[rev-vdW-DF2] Q³ α-cristobalite SiO₂(101) surface (4.9 SiOH nm⁻²), band of the torsion of OH bonded to Si (one mode per cell) at the reacting site before the step Hf-O-H* + ZrCl4 → Hf-O-ZrCl3* + HCl (earlier: HfCl4 binds at O-H and loses Cl as HCl, then H2O replaces the grafted group's Cl with OH, releasing HCl (three times)), 1.6 nm² cell (remark: not checked against measurements): surface-normal component of the infrared intensity per cell = 18 km/mol
[HSE06 + transition-state theory with a kT/h prefactor] Ge_2O≡Ge dangling bond near the Ge(001)/HfO₂ interface, 0.4 Å into the Ge from interface 2, the lower (001) face of Ge against HfO2, total charge -1, reaction: Ge-H + H in a bond of the channel → bare Ge + H2 (remark: one path at one site in one model; the bonds that change differ from those named; may include a change elsewhere in the stack; the products have a lower arrangement; not checked against measurements): log10 of the ZPE-corrected reverse rate constant in s⁻¹ at 125 °C = -3.4, log10 of the ZPE-corrected reverse rate constant in s⁻¹ at 400 °C = 3.5
[ωB97M-V/SMD//B3LYP-D4] third transition state for neutral hydrolysis of the Si-O bond of Si(OH)₂F-OSi(OH)₃, a cluster model of SiO₂, in pure water, 1 further explicit water, in pure water, associative path; at this point: Si-O breaks: WBI of the Si–O bond to the leaving group = 0.21, intrinsic atomic orbital partial charge on the central silicon atom = 1.96 e, IAO charge q(O) of the leaving atom = -0.88 e
[LAK on r2SCAN geometries] amorphous Ga-Zn oxide (Ga:Zn = 5:1), H atom (neighbours Ga at 1.62 Å (which has 3 O), Ga at 1.69 Å (4 O); nearest O at 2.39 and 2.54 Å) at an O vacancy holding one H (charge +1; as H on metal; the missing O was bonded to 3 Ga; nearest metals Ga at 1.6 Å, Ga at 1.9 Å, Ga at 2.3 Å, Ga at 3.2 Å and Ga at 3.6 Å) (remark: such values missed their lab check, which had only other elements; a learned potential made the glass; includes a lasting rearrangement of the glass): C_Q (e²qQ/h) of ²H = 0.088 MHz, asymmetry parameter of the nuclear quadrupole interaction = 0.46
[r2SCAN ΔSCF on r2SCAN+rVV10 geometries] hydroxyl-terminated monoclinic HfO₂ (1̄11) (terminal OH: 2.3 nm⁻², bridging OH: 2.3 nm⁻², H₂O: 2.3 nm⁻²), surface O atom (bonded to H and Hf, and to Zr of the adsorbate; 0.1 Å below the adsorbate-free surface's top heavy atom) beside the adsorbed product of the step O-H* + Zr(NMe2)4 → O-Zr(NMe2)3* + HNMe2, coverage 0.76 per nm² (remark: its lab check passed, but had no case like this; the product may have lower forms): O 1s BE (vs. E_vac of the adsorbate-free surface, one-point calibration to experiment) = 536.52 eV, O 1s chemical shift referenced to the substrate's own O 1s line = 1.78 eV, initial-state part of BE(O 1s) − BE(substrate O 1s) = 0.83 eV, O 1s core-level shift from the substrate line (final-state part only) = 0.95 eV
[r2SCAN ΔSCF] wurtzite aluminum nitride, Sc_Al-S_N associate, charge +1, atom: Al with 3 N at 1.85 to 1.86 Å and 1 S at 2.20 Å, 2.2 Å from the defect (remark: such values missed their lab check, which had only other elements): ΔBE(Al 2p) vs. defect-free bulk = 0.63 eV, initial-state Al 2p binding-energy shift with respect to the pristine crystal = 0.72 eV, final-state term of the Al 2p CLS (referenced to the defect-free bulk) = -0.09 eV
[r2SCAN with semicore states] amorphous oxide with a metal composition of In:Ga:Zn = 2:3:1, Ga atom (bonded to 4 O at 1.84 to 1.96 Å), defect-free, quenched sample 3 (remark: such values missed their lab check; a learned potential made the glass): ⁷¹Ga quadrupole coupling C_Q (eQV_zz/h) = -26.0 MHz
[rev-vdW-DF2 with spin-orbit coupling] a 5-layer stack of InSe in AbbA BccB CaaC BccB CaaC stacking, sites lettered from the bottom, anions in capitals (remark: not checked against measurements): calculated VBM–CBM gap = 0.50 eV
[harmonic transition-state theory on optB88-vdW//rev-vdW-DF2] the reaction Al(N(CH3)2)2(iPr-amd)* → Al(N(CH3)2)2* + iPr-amd* on Al-terminated Ni2Al3(10-11), iPr-amd: N,N'-diisopropylacetamidinate (remark: the same calculation in rev-vdW-DF2 missed its lab check on barriers): log10(k1/s⁻¹), forward step, T = 200 °C = -0.1, log10(k1/s⁻¹), forward step, T = 300 °C = 2.2, log10(k1/s⁻¹), forward step, T = 400 °C = 3.8, log₁₀(k_−1/s⁻¹), reverse step, per site with θ = 1 for each reacting adsorbate, T = 300 °C = -5.0, common logarithm of the reaction probability per molecule striking the surface from the gas at 300 °C = 0.0
[HSE06] a Ga dangling bond (backed by three As) with added H near the interface of Al2O3 on In0.5Ga0.5As(110), 1.1 Å into the In0.5Ga0.5As from interface 1, the upper (110) face of In0.5Ga0.5As against Al2O3 (remark: one site in one model; a lower structure may be missing; not checked against measurements): hydrogen binding energy relative to the interstitial 8.0 Å inside In₀.₅Ga₀.₅As, with the Fermi level at the valence band maximum of In₀.₅Ga₀.₅As (positive if bound) = 0.31 eV, binding energy (positive if bound) relative to interstitial H 8.0 Å into the In₀.₅Ga₀.₅As, Fermi level at mid-gap of In₀.₅Ga₀.₅As = 0.83 eV, Eb (positive = bound) vs. H_i at 8.0 Å depth in In₀.₅Ga₀.₅As, EF = E_CBM of In₀.₅Ga₀.₅As = 1.35 eV
[rev-vdW-DF2//r2SCAN+rVV10] Hf(NMe2)4 adsorbed on fluorinated hexagonal La2O3(0001), with 15.0 F per nm², coverage 0.83 per nm², intact (remark: not checked against measurements; one of several forms of this termination; the surface is metastable, as it has a lower form): electronic adsorption energy ΔE_ads, exothermic negative = -1.51 eV
[HSE06] stibnite Sb2S3 (Pnma), Mo on Sb's site, on the 4c site with 5 S neighbours at a mean 2.70 Å (remark: less sure for a partly filled d or f shell; the carriers may be the host's own): (-2/0) level relative to the valence band maximum = 1.53 eV, (-2/0) level's depth below the conduction band minimum = 0.31 eV
[HSE06 ΔSCF on r2SCAN+rVV10 geometries] Si(100)-(2×1), with one NH2 and one H on each dimer, and every NH2 on the same side of the row, C atom (in CHF2; bonded to H and 2 F, and to N of the surface) of reacted CF2 (turned into CHF2 (with H from the slab, on N)), coverage 0.85 per nm² (remark: other products may be lower; less sure, as electrons probably drifted into a level that the hole pulls down): C 1s BE (vs. E_vac of the adsorbate-free surface, one-point calibration to experiment) = 294.72 eV
[optB88-vdW//rev-vdW-DF2] the reaction Si3H8* → SiH3SiH2* + SiH3* on Ru/Si-terminated CsCl-type RuSi(110) precovered with 14.4 Si per nm², 0.97 nm² cell (remark: the same calculation in rev-vdW-DF2 missed its lab check on clean surfaces' barriers; the surface itself rearranges): Ea,rev (from separately adsorbed products) = 1.89 eV
[harmonic transition-state theory on RPBE//rev-vdW-DF2] dissociation of adsorbed cyclo[CH(SiCl₃)CHCHCHCH] into adsorbed Cp and adsorbed SiCl₃ on Si/Ti-terminated C54 TiSi₂(131), with axes a < b < c: log10(k1/s⁻¹), forward step, T = 200 °C = 10.1, log10(k1/s⁻¹), forward step, T = 300 °C = 10.7, log10(k1/s⁻¹), forward step, T = 400 °C = 11.1, log₁₀(k_−1/s⁻¹), reverse step, per site with θ = 1 for each reacting adsorbate, T = 300 °C = -7.6, common logarithm of the reaction probability per molecule striking the surface from the gas at 300 °C = -6.6
[HSE06 ΔSCF on r2SCAN+rVV10 geometries] germanium (100) surface (2×1) whose dimers each carry one hydrogen atom and one OH group, with all the groups on the same side of the row, In atom (in C2H6In; bonded to 2 C, and to 2 O of the surface) of reacted InMe3 (split into C2H6In (on O) and CH3 (on Ge)), coverage 0.78 per nm² (remark: its lab check passed, but had no case like this; its calibration, in a metal, may not carry over; other products may be lower): In 3d5/2 BE (vs. E_vac of the adsorbate-free surface, one-point calibration to experiment) = 449.59 eV